Computed values

1. Mn13Ge2 (space group P-1): r²SCAN bulk modulus 80 GPa
2. 2H-tantalum(IV) sulfide (space group P6_3/mmc): r2SCAN+D4 (remark: the magnetic order is undecided) largest atomic moment 0.32 μB, magnetisation 0.14 T, size of the spin polarisation at Fermi level 53 %, lead of parallel spins over the best other order 2 meV per magnetic atom
3. CuSc2Hf2N5 (space group R-3m), (01-18) slab: r²SCAN surface energy 1.45 J/m²
4. La3Ni2PtAl3 (space group P-62m), (21-30) slab, NSP calculation: r²SCAN surface energy 1.18 J/m²